DFT results

With PBEsol, we obtain for Mg$_{2}$ZnCaO$_{4}$ (Pmm2) a highest zone-centre vibration of the computed cell of 560.3 cm⁻¹ and an energy of mixing from CaMgO2 and ZnMgO2 in the Pmmn structure of 27.05 meV/atom.
With HSE06+D3(BJ), we obtain for triclinic As2OSeS (P1, #1) a formation energy of -0.5 eV/atom.
Calculations on In$_{3}$Gd$_{2}$La (P4/mmm) with PBEsol yield a formation energy of -0.6 eV/atom.
With LDA, we obtain for rutile SnO2 (P42/mnm) (+2% biaxial strain in the (100) plane) an energy relative to the unstrained cell of 6.651 meV/atom and a mean in-plane stress, positive in tension of 4.409 GPa.
Calculations on Lu$_{3}$LaS$_{8}$ (P1) with MACE-MPA-0 (machine-learned potential) yield a bulk modulus of 72 GPa.
Calculations on NiPtCo$_{4}$ (P6/mmm) with HSE06 yield a theoretical band gap of 0.0 eV.
With PBEsol, we obtain for BaAuSi2P3 (P21/m) a static dielectric constant of 18.
Calculations on Al$_{2}$Co$_{3}$V (P4/mmm) with PBEsol yield a net magnetic moment of 0.4 μB/atom.
Calculations on Cs2CdS2 (Ibam) with MACE-MPA-0 (machine-learned potential) yield a formation energy of -1.0 eV/atom.
Calculations on Pt$_{6}$FeMn$_{2}$Mg$_{3}$ (Cmmm) with HSE06 (remark: not the ground state; doubtful: the run may have ended in a false, metastable or unconverged electronic or spin state) yield a density of states within about 0.4 eV of the Fermi level of 0.192 states/eV per atom, a spin polarisation near the Fermi level of -10.88 %, a largest spin moment on one atom of 4.376 μB and an energy of mixing from MgFePt2 and MgMnPt2 in the P4/mmm structure of -5.267 meV/atom.
Calculations on SnLiCsS$_{2}$ (C2/m) with PBEsol yield a formation energy of -1.0 eV/atom.
Calculations on HgBe3S3Te (R3m) with r2SCAN yield a formation energy of -0.8 eV/atom.
With PBEsol, we obtain for Ca$_{2}$N$_{2}$S (C2/c) (under uniaxial strain of +0.8% in the [010] direction) a volume of 17 Å³/atom.
With r2SCAN, we obtain for Ca2PbSe3 (P-3m1) a formation energy of -1.8 eV/atom.
Calculations on CuRh$_{2}$Ba (R$\bar{3}$m) with PBEsol (remark: doubtful) yield a Drude plasma energy (along c) of 0.545 eV.
Calculations on GaInAg$_{2}$SSe$_{3}$ (P1) with LDA yield a volume of 24 Å³/atom.